Simulation summary

Formula  Symmetry  System  Functional  Remark  EA [eV]
NaMg2InSe4  I-42m  (100) surface, 6.2 Å film  BEEF-vdW  -  4.29
stannite Cu2CdSiTe4  I-42m  (100) surface, 12.2 Å film  HSE06  -  4.70
SnTi₂Ca₂O₈(110) surface  No. 12  t_film = 5.3 Å  PBEsol  -  3.78
Ba2NbN3  C2/c  (001) surface, 19.7 Å film  PBEsol  -  1.95
AlGaSb₂(100) surface  No. 31  t_film = 4.3 Å  HSEsol+SOC  -  3.67
TlCs₂As(010) surface  No. 11  t_film = 7.5 Å  r²SCAN  -  1.70
In₅PAs₂Sb₂(100) surface  No. 44  t_film = 4.4 Å  HSE06  -  3.39
FeLiO₃(100) surface  No. 52  t_film = 7.1 Å  r²SCAN  not the ground state  6.68
HfY₂O₅(001) surface  No. 63  t_film = 10.8 Å  PBEsol  -  1.29
Ga₃In₂AsSb₄(112̄0) surface  No. 160  t_film = 8.8 Å  PBEsol  -  3.95
CsTaSBr4  C2  (100) surface, 11.3 Å film  PBEsol  -  4.58
RbCl₃(100) surface  No. 2  t_film = 16.5 Å  HSE12s  -  4.26